| compound | system | method | remark | result |
|---|---|---|---|---|
| gaseous AlCl2 | name: aluminium dichloride | G0W0@ωB97X-D3(BJ)//ωB97X-D3(BJ) | not checked against measurements | binding energy of occupied level 1, counted from the highest, with levels of like energy grouped 9.1 eV; binding energy of occupied level 2, counted from the highest, with levels of like energy grouped 12.0 eV; binding energy of occupied level 3, counted from the highest, with levels of like energy grouped 12.2 eV; binding energy of occupied level 4, counted from the highest, with levels of like energy grouped 12.7 eV; binding energy of occupied level 5, counted from the highest, with levels of like energy grouped 13.4 eV; binding energy of occupied level 6, counted from the highest, with levels of like energy grouped 13.8 eV |
| gaseous Sr(O2CH) | name: (formato)strontium | G0W0@ωB97X-D3(BJ)//ωB97X-D3(BJ) | not checked against measurements | binding energy of occupied level 1, counted from the highest, with levels of like energy grouped 5.5 eV; binding energy of occupied level 2, counted from the highest, with levels of like energy grouped 11.0 eV; binding energy of occupied level 3, counted from the highest, with levels of like energy grouped 11.3 eV; binding energy of occupied level 4, counted from the highest, with levels of like energy grouped 14.8 eV; binding energy of occupied level 5, counted from the highest, with levels of like energy grouped 15.7 eV; binding energy of occupied level 6, counted from the highest, with levels of like energy grouped 16.5 eV |
| gaseous H2NO | name: aminoxyl radical | G0W0@ωB97X-D3(BJ)//ωB97X-D3(BJ) | not checked against measurements | binding energy of occupied level 1, counted from the highest, with levels of like energy grouped 9.6 eV; binding energy of occupied level 2, counted from the highest, with levels of like energy grouped 10.9 eV; binding energy of occupied level 3, counted from the highest, with levels of like energy grouped 11.4 eV; binding energy of occupied level 4, counted from the highest, with levels of like energy grouped 13.5 eV; binding energy of occupied level 5, counted from the highest, with levels of like energy grouped 15.8 eV; binding energy of occupied level 6, counted from the highest, with levels of like energy grouped 16.5 eV |
| gaseous RhMe(CO)3 | name: tricarbonyl(methyl)rhodium | G0W0@ωB97X-D3(BJ)//ωB97X-D3(BJ) | not checked against measurements | binding energy of occupied level 1, counted from the highest, with levels of like energy grouped 8.3 eV; binding energy of occupied level 2, counted from the highest, with levels of like energy grouped 9.1 eV; binding energy of occupied level 3, counted from the highest, with levels of like energy grouped 9.6 eV; binding energy of occupied level 4, counted from the highest, with levels of like energy grouped 9.8 eV; binding energy of occupied level 5, counted from the highest, with levels of like energy grouped 10.2 eV; binding energy of occupied level 6, counted from the highest, with levels of like energy grouped 13.2 eV |
| gaseous ZnMe2(NH3) | name: amminedimethylzinc | G0W0@ωB97X-D3(BJ)//ωB97X-D3(BJ) | - | binding energy of occupied level 1, counted from the highest, with levels of like energy grouped 8.7 eV |
| gaseous TeMe(NEt2) | name: (diethylamido)(methyl)tellurium | G0W0@ωB97X-D3(BJ)//ωB97X-D3(BJ) | - | binding energy of occupied level 1, counted from the highest, with levels of like energy grouped 7.7 eV |
| gaseous TaMeCl3 | name: trichloro(methyl)tantalum | G0W0@ωB97X-D3(BJ)//ωB97X-D3(BJ) | not checked against measurements | binding energy of occupied level 1, counted from the highest, with levels of like energy grouped 7.2 eV; binding energy of occupied level 2, counted from the highest, with levels of like energy grouped 11.1 eV; binding energy of occupied level 3, counted from the highest, with levels of like energy grouped 11.9 eV; binding energy of occupied level 4, counted from the highest, with levels of like energy grouped 12.3 eV; binding energy of occupied level 5, counted from the highest, with levels of like energy grouped 12.6 eV; binding energy of occupied level 6, counted from the highest, with levels of like energy grouped 12.9 eV |
| gaseous CuCl | name: copper monochloride | G0W0@ωB97X-D3(BJ)//ωB97X-D3(BJ) | not checked against measurements | binding energy of occupied level 1, counted from the highest, with levels of like energy grouped 10.0 eV; binding energy of occupied level 2, counted from the highest, with levels of like energy grouped 10.2 eV; binding energy of occupied level 3, counted from the highest, with levels of like energy grouped 11.3 eV; binding energy of occupied level 4, counted from the highest, with levels of like energy grouped 11.9 eV; binding energy of occupied level 5, counted from the highest, with levels of like energy grouped 12.5 eV; binding energy of occupied level 6, counted from the highest, with levels of like energy grouped 23.2 eV |
| gaseous SnH2(iPr) | name: dihydrido(isopropyl)tin | G0W0@ωB97X-D3(BJ)//ωB97X-D3(BJ) | not checked against measurements | binding energy of occupied level 1, counted from the highest, with levels of like energy grouped 7.9 eV; binding energy of occupied level 2, counted from the highest, with levels of like energy grouped 9.7 eV; binding energy of occupied level 3, counted from the highest, with levels of like energy grouped 10.1 eV; binding energy of occupied level 4, counted from the highest, with levels of like energy grouped 11.1 eV; binding energy of occupied level 5, counted from the highest, with levels of like energy grouped 11.4 eV; binding energy of occupied level 6, counted from the highest, with levels of like energy grouped 12.4 eV |
| gaseous MgCp2(OH2) | name: aquabis(cyclopentadienyl)magnesium | G0W0@ωB97X-D3(BJ)//ωB97X-D3(BJ) | - | binding energy of occupied level 1, counted from the highest, with levels of like energy grouped 7.7 eV |
| gaseous IrBr(CO)2 | name: bromodicarbonyliridium | G0W0@ωB97X-D3(BJ)//ωB97X-D3(BJ) | not checked against measurements | binding energy of occupied level 1, counted from the highest, with levels of like energy grouped 9.4 eV; binding energy of occupied level 2, counted from the highest, with levels of like energy grouped 9.8 eV; binding energy of occupied level 3, counted from the highest, with levels of like energy grouped 10.4 eV; binding energy of occupied level 4, counted from the highest, with levels of like energy grouped 10.8 eV; binding energy of occupied level 5, counted from the highest, with levels of like energy grouped 11.1 eV; binding energy of occupied level 6, counted from the highest, with levels of like energy grouped 11.7 eV |
| gaseous Li(O2CH) | name: (formato)lithium | G0W0@ωB97X-D3(BJ)//ωB97X-D3(BJ) | - | binding energy of occupied level 1, counted from the highest, with levels of like energy grouped 10.6 eV |
| gaseous AsMe2(NEt2) | name: (diethylamino)dimethylarsine | G0W0@ωB97X-D3(BJ)//ωB97X-D3(BJ) | - | binding energy of occupied level 1, counted from the highest, with levels of like energy grouped 8.1 eV; binding energy of occupied level 2, counted from the highest, with levels of like energy grouped 8.8 eV; binding energy of occupied level 3, counted from the highest, with levels of like energy grouped 11.1 eV; binding energy of occupied level 4, counted from the highest, with levels of like energy grouped 11.4 eV; binding energy of occupied level 5, counted from the highest, with levels of like energy grouped 12.2 eV; binding energy of occupied level 6, counted from the highest, with levels of like energy grouped 12.6 eV |
| gaseous SiF3(Me-amd) | name: (N,N'-dimethylacetamidinato)trifluorosilane | G0W0@ωB97X-D3(BJ)//ωB97X-D3(BJ) | - | binding energy of occupied level 1, counted from the highest, with levels of like energy grouped 9.2 eV; binding energy of occupied level 2, counted from the highest, with levels of like energy grouped 11.6 eV; binding energy of occupied level 3, counted from the highest, with levels of like energy grouped 12.8 eV; binding energy of occupied level 4, counted from the highest, with levels of like energy grouped 12.8 eV; binding energy of occupied level 5, counted from the highest, with levels of like energy grouped 13.8 eV; binding energy of occupied level 6, counted from the highest, with levels of like energy grouped 14.0 eV |
| gaseous CoCl(CO) | name: carbonylchlorocobalt | G0W0@ωB97X-D3(BJ)//ωB97X-D3(BJ) | not checked against measurements | binding energy of occupied level 1, counted from the highest, with levels of like energy grouped 9.2 eV; binding energy of occupied level 2, counted from the highest, with levels of like energy grouped 9.6 eV; binding energy of occupied level 3, counted from the highest, with levels of like energy grouped 10.1 eV; binding energy of occupied level 4, counted from the highest, with levels of like energy grouped 10.7 eV; binding energy of occupied level 5, counted from the highest, with levels of like energy grouped 10.9 eV; binding energy of occupied level 6, counted from the highest, with levels of like energy grouped 11.0 eV |
| gaseous RuO(OH) | name: hydroxooxoruthenium | G0W0@ωB97X-D3(BJ)//ωB97X-D3(BJ) | not checked against measurements; a ground state's spin is unsure | binding energy of occupied level 1, counted from the highest, with levels of like energy grouped 8.0 eV; binding energy of occupied level 2, counted from the highest, with levels of like energy grouped 9.2 eV; binding energy of occupied level 3, counted from the highest, with levels of like energy grouped 9.7 eV; binding energy of occupied level 4, counted from the highest, with levels of like energy grouped 12.4 eV; binding energy of occupied level 5, counted from the highest, with levels of like energy grouped 13.5 eV; binding energy of occupied level 6, counted from the highest, with levels of like energy grouped 14.1 eV |
| gaseous GeCl3(O2CH) | name: trichloro(formato)germane | G0W0@ωB97X-D3(BJ)//ωB97X-D3(BJ) | - | binding energy of occupied level 1, counted from the highest, with levels of like energy grouped 11.7 eV; binding energy of occupied level 2, counted from the highest, with levels of like energy grouped 12.4 eV; binding energy of occupied level 3, counted from the highest, with levels of like energy grouped 12.5 eV; binding energy of occupied level 4, counted from the highest, with levels of like energy grouped 12.8 eV; binding energy of occupied level 5, counted from the highest, with levels of like energy grouped 13.0 eV; binding energy of occupied level 6, counted from the highest, with levels of like energy grouped 13.0 eV |
| gaseous C3F3 | name: trifluoropropargyl radical | G0W0@ωB97X-D3(BJ)//ωB97X-D3(BJ) | not checked against measurements | binding energy of occupied level 1, counted from the highest, with levels of like energy grouped 9.4 eV; binding energy of occupied level 2, counted from the highest, with levels of like energy grouped 11.5 eV; binding energy of occupied level 3, counted from the highest, with levels of like energy grouped 12.5 eV; binding energy of occupied level 4, counted from the highest, with levels of like energy grouped 16.3 eV; binding energy of occupied level 5, counted from the highest, with levels of like energy grouped 16.8 eV; binding energy of occupied level 6, counted from the highest, with levels of like energy grouped 17.6 eV |
| gaseous SiF3(OEt) | name: ethoxytrifluorosilane | G0W0@ωB97X-D3(BJ)//ωB97X-D3(BJ) | - | binding energy of occupied level 1, counted from the highest, with levels of like energy grouped 12.1 eV; binding energy of occupied level 2, counted from the highest, with levels of like energy grouped 12.7 eV; binding energy of occupied level 3, counted from the highest, with levels of like energy grouped 14.1 eV; binding energy of occupied level 4, counted from the highest, with levels of like energy grouped 14.4 eV; binding energy of occupied level 5, counted from the highest, with levels of like energy grouped 15.2 eV; binding energy of occupied level 6, counted from the highest, with levels of like energy grouped 15.7 eV |
| gaseous GeH2(GeH3) | name: (germyl)dihydridogermanium | G0W0@ωB97X-D3(BJ)//ωB97X-D3(BJ) | not checked against measurements | binding energy of occupied level 1, counted from the highest, with levels of like energy grouped 8.3 eV; binding energy of occupied level 2, counted from the highest, with levels of like energy grouped 10.6 eV; binding energy of occupied level 3, counted from the highest, with levels of like energy grouped 10.9 eV; binding energy of occupied level 4, counted from the highest, with levels of like energy grouped 12.0 eV; binding energy of occupied level 5, counted from the highest, with levels of like energy grouped 12.4 eV; binding energy of occupied level 6, counted from the highest, with levels of like energy grouped 12.8 eV |
| gaseous Si2HCl5 | name: pentachlorodisilane | G0W0@ωB97X-D3(BJ)//ωB97X-D3(BJ) | - | binding energy of occupied level 1, counted from the highest, with levels of like energy grouped 10.8 eV; binding energy of occupied level 2, counted from the highest, with levels of like energy grouped 12.1 eV; binding energy of occupied level 3, counted from the highest, with levels of like energy grouped 12.4 eV; binding energy of occupied level 4, counted from the highest, with levels of like energy grouped 12.7 eV; binding energy of occupied level 5, counted from the highest, with levels of like energy grouped 13.1 eV; binding energy of occupied level 6, counted from the highest, with levels of like energy grouped 14.5 eV |
| gaseous AlEt2 | name: diethylaluminium | G0W0@ωB97X-D3(BJ)//ωB97X-D3(BJ) | not checked against measurements | binding energy of occupied level 1, counted from the highest, with levels of like energy grouped 7.2 eV; binding energy of occupied level 2, counted from the highest, with levels of like energy grouped 9.2 eV; binding energy of occupied level 3, counted from the highest, with levels of like energy grouped 9.6 eV; binding energy of occupied level 4, counted from the highest, with levels of like energy grouped 11.4 eV; binding energy of occupied level 5, counted from the highest, with levels of like energy grouped 11.9 eV; binding energy of occupied level 6, counted from the highest, with levels of like energy grouped 12.4 eV |
| gaseous Rh(Me-amd)(CO)2 | name: dicarbonyl(N,N'-dimethylacetamidinato)rhodium | G0W0@ωB97X-D3(BJ)//ωB97X-D3(BJ) | not checked against measurements | binding energy of occupied level 1, counted from the highest, with levels of like energy grouped 7.8 eV; binding energy of occupied level 2, counted from the highest, with levels of like energy grouped 7.9 eV; binding energy of occupied level 3, counted from the highest, with levels of like energy grouped 8.7 eV; binding energy of occupied level 4, counted from the highest, with levels of like energy grouped 9.4 eV; binding energy of occupied level 5, counted from the highest, with levels of like energy grouped 9.9 eV; binding energy of occupied level 6, counted from the highest, with levels of like energy grouped 10.3 eV |
| gaseous InMe2(GeH3) | name: (germyl)dimethylindium | G0W0@ωB97X-D3(BJ)//ωB97X-D3(BJ) | - | binding energy of occupied level 1, counted from the highest, with levels of like energy grouped 8.9 eV |
| gaseous RhCp(C2Me2)(CO) | name: (2-butyne)(carbonyl)(cyclopentadienyl)rhodium | G0W0@ωB97X-D3(BJ)//ωB97X-D3(BJ) | not checked against measurements | binding energy of occupied level 1, counted from the highest, with levels of like energy grouped 7.2 eV; binding energy of occupied level 2, counted from the highest, with levels of like energy grouped 7.9 eV; binding energy of occupied level 3, counted from the highest, with levels of like energy grouped 8.1 eV; binding energy of occupied level 4, counted from the highest, with levels of like energy grouped 9.0 eV; binding energy of occupied level 5, counted from the highest, with levels of like energy grouped 9.2 eV; binding energy of occupied level 6, counted from the highest, with levels of like energy grouped 10.2 eV |
| gaseous NMe | name: methylnitrogen | G0W0@ωB97X-D3(BJ)//ωB97X-D3(BJ) | not checked against measurements | binding energy of occupied level 1, counted from the highest, with levels of like energy grouped 11.3 eV; binding energy of occupied level 2, counted from the highest, with levels of like energy grouped 12.5 eV; binding energy of occupied level 3, counted from the highest, with levels of like energy grouped 13.9 eV; binding energy of occupied level 4, counted from the highest, with levels of like energy grouped 15.4 eV; binding energy of occupied level 5, counted from the highest, with levels of like energy grouped 16.4 eV; binding energy of occupied level 6, counted from the highest, with levels of like energy grouped 19.9 eV |
| gaseous Mo(PhEt) | name: (ethylbenzene)molybdenum | G0W0@ωB97X-D3(BJ)//ωB97X-D3(BJ) | not checked against measurements | binding energy of occupied level 1, counted from the highest, with levels of like energy grouped 5.7 eV; binding energy of occupied level 2, counted from the highest, with levels of like energy grouped 6.3 eV; binding energy of occupied level 3, counted from the highest, with levels of like energy grouped 9.5 eV; binding energy of occupied level 4, counted from the highest, with levels of like energy grouped 9.8 eV; binding energy of occupied level 5, counted from the highest, with levels of like energy grouped 11.4 eV; binding energy of occupied level 6, counted from the highest, with levels of like energy grouped 11.7 eV |
| gaseous CF2=C=CF2 | name: tetrafluoroallene | G0W0@ωB97X-D3(BJ)//ωB97X-D3(BJ) | - | binding energy of occupied level 1, counted from the highest, with levels of like energy grouped 11.2 eV; binding energy of occupied level 2, counted from the highest, with levels of like energy grouped 16.2 eV; binding energy of occupied level 3, counted from the highest, with levels of like energy grouped 16.6 eV; binding energy of occupied level 4, counted from the highest, with levels of like energy grouped 17.2 eV; binding energy of occupied level 5, counted from the highest, with levels of like energy grouped 18.8 eV |
| gaseous CClI2 | name: chlorodiiodomethyl radical | G0W0@ωB97X-D3(BJ)//ωB97X-D3(BJ) | not checked against measurements | binding energy of occupied level 1, counted from the highest, with levels of like energy grouped 8.0 eV; binding energy of occupied level 2, counted from the highest, with levels of like energy grouped 9.8 eV; binding energy of occupied level 3, counted from the highest, with levels of like energy grouped 10.0 eV; binding energy of occupied level 4, counted from the highest, with levels of like energy grouped 10.3 eV; binding energy of occupied level 5, counted from the highest, with levels of like energy grouped 10.7 eV; binding energy of occupied level 6, counted from the highest, with levels of like energy grouped 11.5 eV |
| gaseous IrH2 | name: iridium dihydride | G0W0@ωB97X-D3(BJ)//ωB97X-D3(BJ) | not checked against measurements | binding energy of occupied level 1, counted from the highest, with levels of like energy grouped 8.6 eV; binding energy of occupied level 2, counted from the highest, with levels of like energy grouped 8.9 eV; binding energy of occupied level 3, counted from the highest, with levels of like energy grouped 9.2 eV; binding energy of occupied level 4, counted from the highest, with levels of like energy grouped 9.4 eV; binding energy of occupied level 5, counted from the highest, with levels of like energy grouped 12.4 eV; binding energy of occupied level 6, counted from the highest, with levels of like energy grouped 12.5 eV |
| gaseous Cr(CO)5(PH3) | name: pentacarbonyl(phosphine)chromium | G0W0@ωB97X-D3(BJ)//ωB97X-D3(BJ) | not checked against measurements | binding energy of occupied level 1, counted from the highest, with levels of like energy grouped 7.8 eV; binding energy of occupied level 2, counted from the highest, with levels of like energy grouped 7.9 eV; binding energy of occupied level 3, counted from the highest, with levels of like energy grouped 11.6 eV; binding energy of occupied level 4, counted from the highest, with levels of like energy grouped 13.7 eV; binding energy of occupied level 5, counted from the highest, with levels of like energy grouped 14.0 eV; binding energy of occupied level 6, counted from the highest, with levels of like energy grouped 14.4 eV |